DFT results

| Compound | Space group | System | Theory | Remark | Result | experiment |
|---|---|---|---|---|---|---|
| bismuth disulfide | #12 | [100] axis strained uniaxially by +0.8% | PBE | doubtful | direction-averaged hole mass m_h (harmonic mean) 0.304 m_0 | - |
| hcp Al | P63/mmc | started as hcp | PBEsol | - | crystal density 2.746 g/cm³; nearest-neighbor distance averaged over all atoms 2.841 Å; unit-cell parameter a 2.841 Å; lattice constant c 4.671 Å; min. NN distance for Al 2.841 Å | Al (phase not stated): density 2.7 g/cm³ (293 K, cubic) |
| CaMgAsI | #25 | biaxially strained by +3% in the (001) plane | HSE06@PBE | - | calculated minimum direct band gap 2.062 eV | - |
| hafnium tantalum carbide HfTa2C3 | #164 | [1-100] axis strained uniaxially by -1% | PBE | - | mean density of states in a window of roughly ±0.2 eV centred on E_F 0.270 states/eV per atom; energy relative to the unstrained structure 1.769 meV atom⁻¹; uniaxial stress (tension positive) -5.029 GPa | - |
| Mn3Sn2O9 | Cc | - | PBE+U | - | unit-cell parameter a 7.036 Å; lattice constant b 18.73 Å; lattice constant c 6.813 Å; conventional unit cell angle β 121.0 ° | - |
| mercury zinc sulfide HgZn5S6 | #156 | - | vdW-DF-cx | - | CBM effective mass 0.15 m_0 | - |
| hafnium tin nitride HfSn5N8 | #82 | - | PBEsol | - | direction-averaged hole mass m_h (harmonic mean) 0.362 m_0 | - |
| SnMoSe3Te | #156 | - | PBE+D3(BJ) | - | crystal density 6.821 g/cm³; nearest-neighbor distance averaged over all atoms 2.747 Å; unit-cell parameter a 3.321 Å; lattice constant c 14.76 Å; mean Sn-site bond distance (CN = 6) 3.049 Å | - |
| SMoO6 | #90 | - | PBE | doubtful: it includes the strain energy of another functional's geometry | formation enthalpy -1.04 eV per atom | - |
| Be4CuAl | F-43m | -4.5% biaxial strain in the (110) plane | PBE | - | crystal density 3.915 g/cm³; nearest-neighbor distance averaged over all atoms 2.198 Å; distance from copper to the closest atom in its first coordination shell 2.415 Å; longest Cu bond length in the first coordination shell 2.655 Å; perpendicular strain ε_⊥ along the (110) normal 2.058 % | - |
| O3-type NaCrS2 | R-3m | -3% biaxial strain in the (0001) plane | PBE | - | calculated VBM–CBM gap 0.76 eV | - |
| Li-Ca-Zn compound LiCaZn2 | #216 | - | r2SCAN | - | mean density of states in a window of roughly ±0.2 eV centred on E_F 0.547 states/eV per atom; Fermi-surface average of v_F 4.813 10⁵ m/s | - |
| Si5GeN8 | Cc | -0.8% uniaxial strain along [100] | r2SCAN | - | unit-cell parameter a 7.743 Å; lattice constant b 13.59 Å; lattice constant c 5.684 Å; crystal density 3.609 g/cm³; nearest-neighbor distance averaged over all atoms 1.733 Å; distance from nitrogen to the closest atom in its first coordination shell 1.716 Å | - |
| Ti2CS2 | #139 | biaxially strained by +1% in the (001) plane | PBE+D3(BJ) | - | unit-cell parameter a 4.089 Å; crystal density 3.413 g/cm³; nearest-neighbor distance averaged over all atoms 2.243 Å; distance from carbon to the closest atom in its first coordination shell 2.044 Å; longest C bond length in the first coordination shell 2.044 Å; perpendicular strain ε_⊥ along the (001) normal -1.103 % | - |
| Pb3SeO6 | #11 | - | r2SCAN+rVV10 | doubtful: it includes the strain energy of another functional's geometry | formation enthalpy -1.23 eV per atom | - |
| Ti3TaSi3Ge | #6 | - | PBEsol | - | mean density of states in a window of roughly ±0.2 eV centred on E_F 0.556 states/eV per atom | - |
| ordered Sc0.375In0.25Al0.375N | #12 | C2/m configuration, 33% heteroatomic pairs | PET-OMAD-S+D3(BJ) (machine-learned potential) | - | formation enthalpy -1.25 eV per atom | - |
| barium mercury aluminum oxide Ba2HgAl2O6 | #166 | same cell size and shape as Ba2HgGa2O6 | HSE06@PBE | - | calculated VBM–CBM gap 2.52 eV | - |
| MoAsI | #62 | pressure: 6 GPa | LDA | - | cell volume per atom 20.3 A^3/atom | - |
| 4H-PbI2 | P63mc | - | rev-vdW-DF2 | - | unit-cell parameter a 4.567 Å; lattice constant c 14.11 Å; crystal density 6.007 g/cm³; nearest-neighbor distance averaged over all atoms 3.250 Å | a = 4.557, c = 13.958 Å (Cd(OH)Cl type (C27)); PbI2 (hexagonal, layered, P-3m1): density 6.2 g/cm³ |
| PbSiGe2 | #115 | same cell size and shape as SnSiGe2 | PET-OMat-S (machine-learned potential) | without LO-TO splitting | top zone-centre optical mode 356 cm^-1 | - |
| ScInN2 | P4/mmm | +1% uniaxial strain along [001] | r2SCAN | - | cell volume per atom 12.1 A^3/atom | - |
| Pt3Pd4NiSi8 | Pm | -3% uniaxial strain along [100] | WC | - | mean density of states in a window of roughly ±0.4 eV centred on E_F 0.263 states/eV per atom | - |
| zirconium tungsten sulfide ZrWS4 | #187 | - | GFN1-xTB (tight binding) | doubtful: it relaxed to a cell whose proportions differ from the given one's by over 8% | shear modulus (VRH average) 24.34 GPa; modulus of elasticity (Hill average) 64.09 GPa; single-crystal elastic constant C11 148.6 GPa; single-crystal elastic constant C12 57.85 GPa; single-crystal elastic constant C13 18.48 GPa | - |